Computed values

According to DFT-r2SCAN, V2MoRu (Fm-3m) has a wavelength of the dip in R(λ) of 660 nm and a reflectivity at the bottom of the spectral dip of 60 %.
At the DFT-r2SCAN level, Sc4Rh5Ga (P4/mmm) shows a wavelength of the dip in R(λ) of 410 nm and a reflectivity at the bottom of the spectral dip of 32 %.
At the DFT-r2SCAN level, Sc7Al (Fm-3m) shows a wavelength of the dip in R(λ) of 460 nm and a reflectivity at the bottom of the spectral dip of 41 %.
At the DFT-r2SCAN level, LiAg2ZnCl6 (P1) shows a wavelength of the dip in R(λ) of 440 nm and a reflectivity at the bottom of the spectral dip of 6 %.
At the DFT-r2SCAN level, LaScZn10 (Pmmm) shows a wavelength of the dip in R(λ) of 540 nm and a reflectivity at the bottom of the spectral dip of 56 %.
At the DFT-r2SCAN level, RuO2 (Pbcn) shows a wavelength of the dip in R(λ) of 420 nm and a reflectivity at the bottom of the spectral dip of 23 %.
At the DFT-r2SCAN level, Y2RhAl3 (P63/mmc) shows a wavelength of the dip in R(λ) of 460 nm and a reflectivity at the bottom of the spectral dip of 43 %.
At the DFT-r2SCAN level, ScNi2In (P63/mmc) shows a wavelength of the dip in R(λ) of 420 nm and a reflectivity at the bottom of the spectral dip of 44 %.
At the DFT-r2SCAN level, HoCr2Si2 (I4/mmm) shows a wavelength of the dip in R(λ) of 460 nm and a reflectivity at the bottom of the spectral dip of 40 %.
According to DFT-r2SCAN, IrPdAl2 (Fm-3m) has a wavelength of the dip in R(λ) of 470 nm and a reflectivity at the bottom of the spectral dip of 31 %.
According to DFT-r2SCAN, Sc6Ru5Ag (Immm) has a wavelength of the dip in R(λ) of 460 nm and a reflectivity at the bottom of the spectral dip of 39 %.
At the DFT-r2SCAN level, Cu5Au6Zn (Immm) shows a wavelength of the dip in R(λ) of 400 nm and a reflectivity at the bottom of the spectral dip of 44 %.